Calculated properties

According to transition-state theory on ωB97M-V//PBE0-D3(BJ), the gas-phase reaction Y(nPr)3 → YH(nPr)2 + propene (remark: not checked against measurements; the saddle lies below the separated products) has a log10(k∞/s⁻¹) at 200 °C of 5.9, a log10(k∞/s⁻¹) at 300 °C of 7.2 and a log10(k∞/s⁻¹) at 400 °C of 8.2.

At the transition-state theory on rev-vdW-DF2//r²SCAN+rVV10 level, the reaction Mo(cht)(CO)3 → C10H7MoO3* + H* (by C-H scission; Mo(cht)(CO)3 = tricarbonyl(cycloheptatriene)molybdenum) at a full inhibitor layer of acetic acid (bound by AcOH → C2H3O2* + ½ H2; 7.4 per nm²), less one molecule per cell, on bare W(110) (1.48 nm² cell, gas at 10 Pa) (remark: not checked against measurements; a lower path may exist; a product has no bond to the surface, and might desorb; with estimated vibrations) shows a log10 of the site-normalised net rate (s⁻¹) at 150 °C, parallel reactions not considered of -35.9, a log10 of the site-normalised net rate (s⁻¹) at 250 °C, parallel reactions not considered of -29.9 and a log10 of the site-normalised net rate (s⁻¹) at 350 °C, parallel reactions not considered of -25.8.

At the DFT-r2SCAN level, an O atom (bonded to 3 In and 1 Zn; 3.78 Å from the defect) at an O vacancy holding one H (charge +1; as H on metal; the missing O was bonded to 1 In, 1 Ga and 1 Zn; nearest metals Ga at 1.8 Å, In at 2.3 Å, Zn at 2.6 Å, Ga at 3.3 Å and Zn at 3.5 Å) in amorphous 2:1:1 indium-gallium-zinc oxide (remark: such values missed their lab check; a learned potential made the glass) shows a nuclear quadrupole coupling constant C_Q of ¹⁷O of -3.07 MHz and a quadrupolar asymmetry parameter ηQ of 0.32.

According to r²SCAN+rVV10, C-doped tetragonal ZrO2 (P42/nmc) with 6.25% of the cation sites substituted (no applied stress, one SQS realization with cell contents Zr30C2O64) (remark: not checked against measurements; the tetragonal cell is distorted, and is tetragonal only on average) has a one third of the trace of the optical dielectric tensor of 4.91.

According to r²SCAN+rVV10, a surface Si atom (bonded to 3 Si, and to O of the adsorbate; 0.4 Å below the adsorbate-free surface's top heavy atom) beside intact adsorbed HCOOH on bare Si(100), with buckled dimers (p(2×2)) (coverage 0.85 per nm²) (remark: at best metastable, as a reacted form is lower) has a smallest bond length d(Si–Si) of 2.33 Å, a longest Si–Si bond length of 2.35 Å and an interatomic distance of the Si-O bond (substrate to adsorbate) of 1.68 Å.

At the DFT-HSE06 level, an adatom of Co on free-standing monolayer phosphorene (remark: the same atoms are lower as another defect; a hybrid suits the metal reservoir poorly; not checked against measurements) shows an E_form of the neutral defect relative to bulk hcp Co of 1.22 eV.

According to r²SCAN-D4//ωB97X-D3(BJ), gas-phase Cl⁺ formation via e⁻ + LuCl → Lu + Cl⁺ + 2e⁻ (remark: not checked against measurements; includes a large, rough spin-orbit shift; an atom's spin-orbit lowering may be too small) has a 0 K thermochemical threshold energy of 18.51 eV.

At the LC-ωPBE-D3(BJ)/SMD//B3LYP-D4 with no outer waters and a literature proton hydration energy level, the aqueous half-reaction [IrCl4(H2O)2] + e⁻ ⇌ [IrCl4(H2O)2]⁻ (remark: the same calculation in ωB97M-V/SMD missed its lab check; the method's mean absolute error on like measurements is 0.44 V) shows a standard half-cell reduction potential versus SHE of 1.48 V.

According to B2GP-PLYP-D3(BJ)//ωB97X-D3(BJ), the gas-phase ion-pair formation e⁻ + WCp(CO)2 → WCp(CO)⁻ + CO⁺ + e⁻ (remark: not checked against measurements; a ground state's spin is unsure) has a 0 K thermochemical threshold energy of 15.31 eV.

According to ωB97M-V/SMD//B3LYP-D4, the aqueous cleavage of the Ge-O bond of GeH(GeH3)2-OH (a cluster model of germanium) by HCl (3 further explicit waters, etchant at 1 mol/L, its parts already together, an alternative to the lowest path found, associative path) (remark: this method missed its lab check; rough, as a constrained structure stands in for a saddle) has a largest free energy barrier at 25 °C measured from the reactants or any preceding minimum of 24.5 kJ/mol.

At the ωB97X-D3(BJ) level, gaseous PH2(SiH3) (name: (silyl)phosphine) shows a zero point energy (ZPE) of 1.164 eV, a lowest normal-mode frequency (harmonic) of 176 1/cm and a highest harmonic vibrational frequency of 2453 1/cm.

At the ωB97M-V//PBE0-D3(BJ) level, the gas-phase reaction Zn(vinyl)2 → Zn(vinyl) + vinyl (remark: not checked against measurements) shows an enthalpy of bond dissociation at 298 K of 343.1 kJ/mol, a ΔG (298 K, 1 bar) of 293 kJ/mol, a ΔG (500 K, 1 bar) of 257 kJ/mol and a ΔG (700 K, 1 bar) of 221 kJ/mol.